Crystal & Symmetry & Method & Energy of formation [eV per atom] \\
\hline
Cd4Bi5 & R-3m & r2SCAN meta-GGA & 0.1 \\